Computed values

| formula | space group | theory | result |
|---|---|---|---|
| Pb2CdO2IBr | Cm | r2SCAN+rVV10 | ⟨V_Bader⟩(Pb) 24.9 Å^3; ⟨V_Bader⟩(Cd) 16.3 Å^3; ⟨V_Bader⟩(O) 14.0 Å^3; ⟨V_Bader⟩(I) 40.8 Å^3; ⟨V_Bader⟩(Br) 34.6 Å^3 |
| V4Ru3Pt2 | C2/m | r2SCAN | ⟨V_Bader⟩(V) 9.6 Å^3; ⟨V_Bader⟩(Ru) 16.3 Å^3; ⟨V_Bader⟩(Pt) 18.7 Å^3 |
| Y5Sc4Ga4 | I4/m | r2SCAN | ⟨V_Bader⟩(Y) 20.6 Å^3; ⟨V_Bader⟩(Sc) 15.9 Å^3; ⟨V_Bader⟩(Ga) 37.6 Å^3 |
| Ca2Pd6Sb | C2/m | r2SCAN | ⟨V_Bader⟩(Ca) 13.5 Å^3; ⟨V_Bader⟩(Pd) 20.6 Å^3; ⟨V_Bader⟩(Sb) 20.7 Å^3 |
| SrFe2O4 | P21/m | r2SCAN+U | ⟨V_Bader⟩(Sr) 17.1 Å^3; ⟨V_Bader⟩(Fe) 7.6 Å^3; ⟨V_Bader⟩(O) 13.8 Å^3 |
| ScMg2Rh4In | P4/mmm | r2SCAN | ⟨V_Bader⟩(Sc) 9.8 Å^3; ⟨V_Bader⟩(Mg) 5.2 Å^3; ⟨V_Bader⟩(Rh) 22.1 Å^3; ⟨V_Bader⟩(In) 15.8 Å^3 |
| AcNiSn2 | Cmcm | r2SCAN | ⟨V_Bader⟩(Ac) 26.7 Å^3; ⟨V_Bader⟩(Ni) 17.2 Å^3; ⟨V_Bader⟩(Sn) 27.9 Å^3 |
| KNaEuNbO5 | P4/nmm | r2SCAN | ⟨V_Bader⟩(K) 19.9 Å^3; ⟨V_Bader⟩(Na) 8.0 Å^3; ⟨V_Bader⟩(Eu) 14.9 Å^3; ⟨V_Bader⟩(Nb) 10.2 Å^3; ⟨V_Bader⟩(O) 15.9 Å^3 |
| Pd5Au2 | C2/c | r2SCAN | ⟨V_Bader⟩(Pd) 15.1 Å^3; ⟨V_Bader⟩(Au) 17.2 Å^3 |
| SrCe2PN5 | I4/mcm | r2SCAN | ⟨V_Bader⟩(Sr) 15.7 Å^3; ⟨V_Bader⟩(Ce) 15.9 Å^3; ⟨V_Bader⟩(P) 3.8 Å^3; ⟨V_Bader⟩(N) 13.8 Å^3 |
| Rb2TlMn2Cl7 | I4/mmm | r2SCAN+U+rVV10 | ⟨V_Bader⟩(Rb) 28.1 Å^3; ⟨V_Bader⟩(Tl) 30.4 Å^3; ⟨V_Bader⟩(Mn) 10.8 Å^3; ⟨V_Bader⟩(Cl) 30.2 Å^3 |
| La8RuCu2 | C2/m | r2SCAN | ⟨V_Bader⟩(La) 29.5 Å^3; ⟨V_Bader⟩(Ru) 32.2 Å^3; ⟨V_Bader⟩(Cu) 29.4 Å^3 |